DFT results

the transition state of the gas-phase protolysis TaCp(CO)4 + CH3OH → Ta(CH3O)(CO)4 + CpH (singlet path) was studied in ωB97X-D3(BJ), where its distance between the Ta and C atoms of the bond being broken equals 2.58 Å, its MBO(Ta–C) for the breaking bond equals 0.88, its distance between the H and O atoms of the bond being broken equals 1.31 Å, its MBO(H–O) for the breaking bond equals 0.31, its incipient Ta–O bond distance equals 2.07 Å and its BO_Mayer(Ta–O) of the forming bond equals 0.59.
Within HSE06 ΔSCF on r²SCAN geometries, an O atom (neighbours Ga at 1.81 Å (which has 4 O), Zn at 2.00 Å (4 O), In at 2.11 Å (5 O)) in amorphous 2:1:2 indium-gallium-zinc oxide (defect-free, quenched sample 6) (remark: not checked against measurements; a learned potential made the glass) is found to have an O 1s core-level binding energy shift relative to the O average in the defect-free film of -0.20 eV.
the clean InP(110) surface after uptake of 2.7 F atoms/nm² (1.47 nm² cell) was studied in HSE06//r²SCAN+rVV10 (remark: a rebuilt layer, which a real surface needn't reach; r2SCAN+rVV10 missed its lab check on level shifts), where its Ev of the slab's upper half relative to E_vac equals -6.61 eV and its lowest unoccupied eigenvalue of the upper half of the slab, aligned to the vacuum level equals -4.85 eV.
Within RPBE//r²SCAN+rVV10, the reaction Ge2H5* → GeH* + GeH4(g) (elimination from an adsorbed fragment; the group's GeH3 leaves with one of its own H atoms) at the two atoms of one dimer (Si-Ge2H5 and Si-H) on Si(001)-(2×1):H surface, apart from the reacting sites (2.36 nm² cell) (remark: not checked against measurements; the saddle covers only part of the step) is found to have a highest minimum-to-saddle barrier of 1.55 eV.
pyridine adsorbed on α-cristobalite SiO2(101) with 4.9 OCH3 per nm² (coverage 0.61 per nm², intact) was studied in HSE06-D3//r²SCAN+rVV10 (remark: not checked against measurements; distant slab atoms move, so it may depend on the cell's size), where its adsorption energy E_ads (negative = exothermic) equals -0.46 eV.
A Te dopant on an O site (Te_O) in B4 ZnO (net spin 1 μB at charge +1 and 0 μB at charge 0) was studied in DD-r²SCAN + one-dimensional multiphonon theory with HSE06 coupling (remark: from an extrapolated curve; depends on where the coupling is taken; such values missed their lab check badly, and real capture can be far faster), where its direct nonradiative multiphonon hole capture cross section at T = 300 K, initial charge state 0 equals 6.4e-18 cm².
the Cu(111) surface bearing a layer of atomic N (5.9 N atoms/nm²) was studied in r²SCAN+rVV10 on rescaled rev-vdW-DF2 geometries (remark: the same calculation in rev-vdW-DF2 missed its lab check on pure metals; metastable, as a structure with two adatoms bonded lies lower), where its mean adsorption energy per adsorbed N atom with respect to gaseous NH3 minus 3/2 H2, negative = exothermic equals 2.15 eV.
Within PBEsol ΔSCF on HSE06 geometries, an added Cl atom (bonded to 1 Ga at 2.41 Å and 1 Zn at 2.46 Å with an angle of 142°; 0.6 Å into the amorphous InGaZnO4 from the interface) at an O vacancy with added 2 Cl (charge 0; 0.9 Å into the amorphous InGaZnO4 from the interface) in a stack of a-Al2O3/a-InGaZnO4 stack (remark: atoms' shifts narrowly missed their lab check; one small model of the interface; includes a wider rearrangement of the stack) is found to have a Cl 2p3/2 photoelectron binding energy Eb (from the a-InGaZnO4 valence-band top, scale anchored to one experimental line) of 197.15 eV.